crystal; symmetry; system; theory; remark; result
4H-Ag; P63/mmc; r2SCAN structure; r2SCAN + SOC; -; "specific Sharvin conductance, (0001) plane 0.848 ×10¹⁵ S/m²; specific Sharvin conductance, (10-10) plane 0.855 ×10¹⁵ S/m²; specific Sharvin conductance, (11-20) plane 0.911 ×10¹⁵ S/m²; specific Sharvin conductance, (10-11) plane 0.859 ×10¹⁵ S/m²"
Rb2Zn5Sb4; Cmcm; r2SCAN structure, axes b < a < c; r2SCAN + SOC; "without dispersion, so weakly bound layers or chains may lie too far apart; its Fermi surface is small, so slight doping could change this greatly; it has a gap, or nearly one, in some functional, so may be no metal"; specific Sharvin conductance, (111) plane 0.0198 ×10¹⁵ S/m²
Ni2LaB2C; No. 139; r2SCAN structure; PBEsol; -; "specific Sharvin conductance, (001) plane 0.452 ×10¹⁵ S/m²; specific Sharvin conductance, (100) plane 0.699 ×10¹⁵ S/m²; specific Sharvin conductance, (110) plane 0.686 ×10¹⁵ S/m²; specific Sharvin conductance, (101) plane 0.675 ×10¹⁵ S/m²; specific Sharvin conductance, (111) plane 0.676 ×10¹⁵ S/m²"
RuSb; No. 62; -; PBEsol; not checked against measurements; "specific Sharvin conductance, (111) plane 0.700 ×10¹⁵ S/m²; orientation-averaged ballistic conductance per unit area 0.636 ×10¹⁵ S/m²"
InPdLi2; No. 216; r2SCAN structure; r2SCAN + SOC; -; "specific Sharvin conductance, (001) plane 0.845 ×10¹⁵ S/m²; specific Sharvin conductance, (110) plane 0.806 ×10¹⁵ S/m²; specific Sharvin conductance, (111) plane 0.830 ×10¹⁵ S/m²"
Rh5Sr2B4; No. 69; r2SCAN structure, axes a < b < c; r2SCAN; -; specific Sharvin conductance, (111) plane 0.400 ×10¹⁵ S/m²
NiNbB2; No. 62; r2SCAN structure, axes b < a < c; PBEsol; -; "specific Sharvin conductance, (001) plane 0.206 ×10¹⁵ S/m²; specific Sharvin conductance, (100) plane 0.435 ×10¹⁵ S/m²; specific Sharvin conductance, (010) plane 0.382 ×10¹⁵ S/m²; specific Sharvin conductance, (110) plane 0.366 ×10¹⁵ S/m²; specific Sharvin conductance, (101) plane 0.378 ×10¹⁵ S/m²; specific Sharvin conductance, (011) plane 0.364 ×10¹⁵ S/m²"
NiW2B2; No. 71; r2SCAN structure, axes a < b < c; r2SCAN; -; "specific Sharvin conductance, (001) plane 0.428 ×10¹⁵ S/m²; specific Sharvin conductance, (100) plane 0.431 ×10¹⁵ S/m²; specific Sharvin conductance, (010) plane 0.424 ×10¹⁵ S/m²; specific Sharvin conductance, (110) plane 0.436 ×10¹⁵ S/m²; specific Sharvin conductance, (101) plane 0.430 ×10¹⁵ S/m²; specific Sharvin conductance, (011) plane 0.424 ×10¹⁵ S/m²"
B2 ScAl; Pm-3m; -; r2SCAN + SOC; not checked against measurements; "specific Sharvin conductance, (001) plane 0.378 ×10¹⁵ S/m²; specific Sharvin conductance, (110) plane 0.385 ×10¹⁵ S/m²; specific Sharvin conductance, (111) plane 0.379 ×10¹⁵ S/m²; orientation-averaged ballistic conductance per unit area 0.382 ×10¹⁵ S/m²"
B2 BeCu; -; -; r2SCAN + SOC; not checked against measurements; "specific Sharvin conductance, (001) plane 1.14 ×10¹⁵ S/m²; specific Sharvin conductance, (110) plane 1.16 ×10¹⁵ S/m²; specific Sharvin conductance, (111) plane 1.23 ×10¹⁵ S/m²; orientation-averaged ballistic conductance per unit area 1.18 ×10¹⁵ S/m²"
Ta3S2; No. 39; r2SCAN structure, axes c < a < b; PBEsol; its Fermi surface is small, so slight doping could change this greatly; specific Sharvin conductance, (111) plane 0.0399 ×10¹⁵ S/m²
PtSbSe; No. 198; r2SCAN structure; PBEsol; -; "specific Sharvin conductance, (001) plane 0.372 ×10¹⁵ S/m²; specific Sharvin conductance, (110) plane 0.358 ×10¹⁵ S/m²; specific Sharvin conductance, (111) plane 0.367 ×10¹⁵ S/m²"
CuZrSi2; No. 129; r2SCAN structure; PBEsol; -; "specific Sharvin conductance, (001) plane 0.370 ×10¹⁵ S/m²; specific Sharvin conductance, (100) plane 0.537 ×10¹⁵ S/m²; specific Sharvin conductance, (110) plane 0.491 ×10¹⁵ S/m²; specific Sharvin conductance, (101) plane 0.527 ×10¹⁵ S/m²; specific Sharvin conductance, (111) plane 0.491 ×10¹⁵ S/m²"
PtCaGe2; No. 71; r2SCAN structure, axes a < b < c; HSE06; -; "specific Sharvin conductance, (001) plane 0.285 ×10¹⁵ S/m²; specific Sharvin conductance, (100) plane 0.429 ×10¹⁵ S/m²; specific Sharvin conductance, (010) plane 0.210 ×10¹⁵ S/m²; specific Sharvin conductance, (110) plane 0.388 ×10¹⁵ S/m²; specific Sharvin conductance, (101) plane 0.422 ×10¹⁵ S/m²; specific Sharvin conductance, (011) plane 0.237 ×10¹⁵ S/m²"
PdBiTe; No. 198; r2SCAN structure; LAK; without dispersion, so weakly bound layers or chains may lie too far apart; "specific Sharvin conductance, (001) plane 0.357 ×10¹⁵ S/m²; specific Sharvin conductance, (110) plane 0.332 ×10¹⁵ S/m²; specific Sharvin conductance, (111) plane 0.336 ×10¹⁵ S/m²"
Ni5Ga3; Cmmm; r2SCAN structure, axes c < a < b; HSE06; -; "specific Sharvin conductance, (001) plane 0.550 ×10¹⁵ S/m²; specific Sharvin conductance, (100) plane 0.667 ×10¹⁵ S/m²; specific Sharvin conductance, (010) plane 0.485 ×10¹⁵ S/m²; specific Sharvin conductance, (110) plane 0.586 ×10¹⁵ S/m²; specific Sharvin conductance, (101) plane 0.578 ×10¹⁵ S/m²; specific Sharvin conductance, (011) plane 0.557 ×10¹⁵ S/m²"
K6ZnBi5; Pmmn; r2SCAN structure, axes a < c < b; LAK; "without dispersion, so weakly bound layers or chains may lie too far apart; its Fermi surface is small, so slight doping could change this greatly"; "specific Sharvin conductance, (001) plane 0.00462 ×10¹⁵ S/m²; specific Sharvin conductance, (100) plane 0.0930 ×10¹⁵ S/m²; specific Sharvin conductance, (010) plane 0.00702 ×10¹⁵ S/m²; specific Sharvin conductance, (110) plane 0.0875 ×10¹⁵ S/m²; specific Sharvin conductance, (101) plane 0.0839 ×10¹⁵ S/m²; specific Sharvin conductance, (011) plane 0.00617 ×10¹⁵ S/m²"
C15 Rh2Lu; No. 227; r2SCAN structure; LAK; -; "specific Sharvin conductance, (001) plane 0.501 ×10¹⁵ S/m²; specific Sharvin conductance, (110) plane 0.504 ×10¹⁵ S/m²; specific Sharvin conductance, (111) plane 0.489 ×10¹⁵ S/m²"
orthorhombic PtSi; No. 62; -; HSE06; "not checked against measurements; the lattice has imaginary phonons at 295 K in one or more functionals"; "specific Sharvin conductance, (001) plane 0.396 ×10¹⁵ S/m²; specific Sharvin conductance, (100) plane 0.456 ×10¹⁵ S/m²; specific Sharvin conductance, (010) plane 0.437 ×10¹⁵ S/m²; specific Sharvin conductance, (110) plane 0.446 ×10¹⁵ S/m²; specific Sharvin conductance, (101) plane 0.455 ×10¹⁵ S/m²; specific Sharvin conductance, (011) plane 0.440 ×10¹⁵ S/m²"
CeMg2Si2-type Pd2BaAs2; -; r2SCAN structure; HSE06; -; "specific Sharvin conductance, (001) plane 0.267 ×10¹⁵ S/m²; specific Sharvin conductance, (100) plane 0.312 ×10¹⁵ S/m²; specific Sharvin conductance, (110) plane 0.387 ×10¹⁵ S/m²; specific Sharvin conductance, (101) plane 0.325 ×10¹⁵ S/m²; specific Sharvin conductance, (111) plane 0.363 ×10¹⁵ S/m²"
Ir3Ge7; No. 229; r2SCAN structure; r2SCAN + SOC; -; "specific Sharvin conductance, (001) plane 0.0854 ×10¹⁵ S/m²; specific Sharvin conductance, (110) plane 0.0812 ×10¹⁵ S/m²; specific Sharvin conductance, (111) plane 0.0819 ×10¹⁵ S/m²"
CuLuSi; No. 194; r2SCAN structure; PBEsol; -; "specific Sharvin conductance, (0001) plane 0.291 ×10¹⁵ S/m²; specific Sharvin conductance, (10-10) plane 0.389 ×10¹⁵ S/m²; specific Sharvin conductance, (11-20) plane 0.398 ×10¹⁵ S/m²; specific Sharvin conductance, (10-11) plane 0.382 ×10¹⁵ S/m²"
RhB; No. 194; -; HSE06; not checked against measurements; "specific Sharvin conductance, (0001) plane 0.468 ×10¹⁵ S/m²; specific Sharvin conductance, (10-10) plane 0.317 ×10¹⁵ S/m²; specific Sharvin conductance, (11-20) plane 0.323 ×10¹⁵ S/m²; specific Sharvin conductance, (10-11) plane 0.390 ×10¹⁵ S/m²; orientation-averaged ballistic conductance per unit area 0.382 ×10¹⁵ S/m²"
Bi2Pt3S2; No. 199; r2SCAN structure; r2SCAN; -; "specific Sharvin conductance, (001) plane 0.208 ×10¹⁵ S/m²; specific Sharvin conductance, (110) plane 0.207 ×10¹⁵ S/m²; specific Sharvin conductance, (111) plane 0.210 ×10¹⁵ S/m²"